Simulation summary

SevenNet-l3i5 (machine-learned potential) predicts that monoclinic Cu8RhNi [P2/m] (remark: without LO-TO splitting) has a highest phonon wavenumber at q = 0 (without LO–TO splitting) of 267 cm^-1.
r2SCAN gives cubic GaTa3 [Pm-3n] a ΔH_f of -0.12 eV atom⁻¹.
SCAN gives ZrGaAl2 [I4/mmm] (at 20 GPa) a density of states N(E) averaged over approximately E_F ± 0.2 eV of 0.281 states/eV per atom and an average Fermi velocity of 7.084 10⁵ m/s.
LDA predicts that orthorhombic Ir5Ta3 [Amm2] (external pressure of 12 GPa) has a density of states N(E) averaged over approximately E_F ± 0.2 eV of 0.545 states/eV per atom.
revTPSS predicts that rhombohedral Al5Ga2As7 [R3m] has a theoretical band-gap energy of 1.27 eV.
PBEsol predicts that trigonal Hg2STe [P3m1] has a lowest optical phonon frequency at Γ (imaginary shown as negative) of 13.00 cm^-1.
LDA predicts that Ti3Cu [I4/mmm] has a density of states N(E) averaged over approximately E_F ± 0.2 eV of 1.482 states/eV per atom and an average Fermi velocity of 1.822 10⁵ m/s.
r2SCAN predicts that orthorhombic AgPdSc [Fmm2] has a mean atomic volume of 17.7 Å³ per atom.
HSE06 gives trigonal SnNaKF6 [P312] a compression modulus of 22 GPa.
PBEsol predicts that cubic RhNaCs2F6 [Fm-3m] has a theoretical band-gap energy of 1.88 eV.
r2SCAN gives monoclinic NiMg2N2 [C2/m] (ε_biax = +3% in the (001) plane, all other strains zero) an average nearest-neighbor distance ⟨d_NN⟩ of 1.950 Å, a distance from nickel to the closest atom in its first coordination shell of 1.799 Å and a d_max from Ni to its first coordination shell of 1.906 Å.
r2SCAN gives rhombohedral Pb4SSe2Te [R3m] (biaxially strained by +3% in the (11-20) plane) an E_strain of 10.50 meV per atom and a ⟨σ_∥⟩ (tension positive) of 1.680 GPa.
N12 gives orthorhombic Cd2BaS3 [Immm] a mean atomic volume of 23.8 Å³ per atom.
SevenNet-0 (machine-learned potential) predicts that NiZnSi [Pmmm] (remark: without LO-TO splitting) has a highest phonon wavenumber at q = 0 (without LO–TO splitting) of 398 cm^-1.
PET-OMAD-S (machine-learned potential) gives orthorhombic SnSi5 [Imm2] (uniaxial strain ∥ [001]: -3%) a mean atomic volume of 21.8 Å³ per atom.
HSE06 predicts that hexagonal Ag2Ba [P6/mmm] has a theoretical band-gap energy of 0.00 eV.
optB88-vdW gives trigonal In2Al2AsBi3 [P3m1] a mean atomic volume of 34.5 Å³ per atom.
LDA predicts that tetragonal Zn2NbZr3 [P4/mmm] has a density of states N(E) averaged over approximately E_F ± 0.2 eV of 0.880 states/eV per atom.
MACE-MPA-0 (machine-learned potential) gives hexagonal PtLi5 [P-62m] a ΔH_f of -0.28 eV atom⁻¹.
SevenNet-l3i5 (machine-learned potential) gives HgSe [P3221] (-2.25% uniaxial strain along [1-100], other dimensions held) an E_strain of 0.932 meV per atom and an applied uniaxial stress (σ > 0 for tension) of -0.490 GPa.
HSE06 predicts that monoclinic Zn2CdMgBa2Se6 [C2/m] (biaxially strained by -0.8% in the (010) plane) has a theoretical band-gap energy of 2.79 eV.
PET-OMat-S (machine-learned potential) gives tetragonal Ni3Ti5 [P4/mmm] a mean atomic volume of 14.4 Å³ per atom.
r2SCAN+D3(BJ)-ATM predicts that tetragonal GaY2La [P4/mmm] has a density of states N(E) averaged over approximately E_F ± 0.2 eV of 0.871 states/eV per atom and an average Fermi velocity of 3.354 10⁵ m/s.
HSE06 gives MoCo2 [Cmcm] a density of states N(E) averaged over approximately E_F ± 0.2 eV of 0.592 states/eV per atom.